{"compound": "monoclinic Y₁₇MnGa₅HfO₃₆", "space_group": "Cm, #8", "system": "(311̄) surface", "method": "r2SCAN", "remark": "may be polar", "E_surf [J/m²]": 1.3}
{"compound": "tetragonal WO₃", "space_group": "I4̄2d, #122", "system": "(101) surface", "method": "r2SCAN", "E_surf [J/m²]": 0.7}
{"compound": "orthorhombic B₅As₃S₃", "space_group": "Pna2₁, #33", "system": "(210) surface", "method": "r2SCAN+rVV10", "E_surf [J/m²]": 1.0}
{"compound": "Li2Ta5Ru3Ir3Al2Sn3", "space_group": "Imm2", "system": "(105) surface", "method": "r2SCAN", "remark": "may be polar", "E_surf [J/m²]": 2.2}
{"compound": "triclinic CuMg(OH)₄", "space_group": "P1̄, #2", "system": "(101) surface", "method": "r2SCAN+U+rVV10", "E_surf [J/m²]": 0.5}
{"compound": "chalcopyrite MgGeAs₂", "system": "(116) surface", "method": "r2SCAN", "E_surf [J/m²]": 0.7}
{"compound": "TiO₂-II", "system": "(010) surface", "method": "r2SCAN", "E_surf [J/m²]": 1.1, "experiment": "TiO2 (rutile, P42/mnm): mean surface energy = 2.2 J/m² (calorimetry)"}
{"compound": "trigonal Ta₂B", "space_group": "P3̄m1, #164", "system": "(011̄2) surface", "method": "r2SCAN", "E_surf [J/m²]": 2.8}